Calculated properties

*MoO$_2$F$_2$ → *MoO$_2$F + *F over Mo(110)
functional: RPBE//rev-vdW-DF2
remark: this method puts whole depositions too far uphill
reaction energy for separately adsorbed reactants and products: -0.16 eV

reaction RuO(Cp)* → Ru(Cp)* + O* on Ru(10-15)
functional: RPBE//rev-vdW-DF2
remark: this method puts whole depositions too far uphill
reaction energy for separately adsorbed reactants and products: -0.80 eV